Q: What does r²SCAN+rVV10 give for the etch step (*Ge)(*GeH)2GeF + HF(g) + H2O(g) → (*GeH)2GeF2 + *GeH + H2O(g) (HF breaking the Ge-Ge back bond, with H2O as the proton's relay) on H-terminated Ge(110) (one H per surface Ge atom) (lateral cell size: 1.36 nm²)?
A: The ZPE correction to Ea (adsorbed state → TS) is -0.04 eV, the change in zero-point energy from the separated reactants to the transition state is 0.13 eV, the ΔE_ZPE (coadsorption of both molecules, before reaction) is 0.16 eV and the ZPE correction to the reaction energy (separated reactants → separated products) is 0.00 eV.

Task: estimate the r²SCAN+rVV10 result for the reaction O-H* + O-TiI3* → (O)2TiI2* + HI (later ligand exchange; following O-H* + TiI4 → O-TiI3* + HI; the grafted Ti is bonded to one O and one OH of the surface) on amorphous SiO2 with 4.1 OH per nm² (1.45 nm² cell) (remark: one patch of a glass that a learned potential made).
Answer: ΔZPE‡ -0.05 eV and change in zero-point energy on reaction to the separated products -0.15 eV

Q: What does r²SCAN+rVV10 give for the reaction O-H* + O-AlBr2* → (O)2AlBr* + HBr (later ligand exchange; following O-H* + AlBr3 → O-AlBr2* + HBr; the grafted Al is bonded to one O and two OH of the surface) on hydroxylated α-Al2O3(0001), with 15.3 bridging OH per nm² (1.37 nm² cell)?
A: The ΔZPE‡ is -0.12 eV and the change in zero-point energy on reaction to the separated products is -0.16 eV.

Q: What does r²SCAN+rVV10 give for the etch step *GaF3 + HCl(g) → *GaF3-Cl + H (on 1 O), where Cl is shared with Ga (HCl splitting its H-Cl bond) on fluorinated β-Ga2O3(010), with 2.9 terminal F and 8.7 bridging F per nm² (1.37 nm² cell) (remark: the surface is metastable, as it has a lower form)?
A: The ZPE correction to Ea (adsorbed state → TS) is -0.05 eV, the change in zero-point energy from the separated reactants to the transition state is 0.01 eV and the zero-point contribution to the adsorption energy of the reactant is 0.06 eV.

Task: estimate the r²SCAN+rVV10 result for the reaction Sb(CH3)3(g) → Sb(CH3)2* + CH3* (dissociative adsorption) at neighbouring atoms of two dimers in one row (bare Si and bare Si) on otherwise H-saturated Si(001)(2×1) (2.36 nm² simulation cell).
Answer: zero-point vibrational energy (ZPVE) correction to the barrier height, measured from the adsorbed state -0.06 eV, ZPE correction to the apparent activation barrier, measured from the separated reactants -0.03 eV, ZPE contribution to the adsorption energy of the precursor state before reaction 0.02 eV and zero-point energy correction to the reaction energy from the separated reactants to the product 0.03 eV

Q: What does r²SCAN+rVV10 give for the etch step (*N)2(*NH)SiH + HF(g) + H2O(g) → (*N)2(*NH)SiF + H2(g) + H2O(g) (HF replacing H, with H2O as the proton's relay) on NH₂/NH-terminated β-Si₃N₄(0001) (6.0 NH₂/nm², 6.0 NH/nm²) (lateral cell size: 1.50 nm²)?
A: The ZPE correction to Ea (adsorbed state → TS) is -0.06 eV and the ΔE_ZPE (coadsorption of both molecules, before reaction) is 0.14 eV.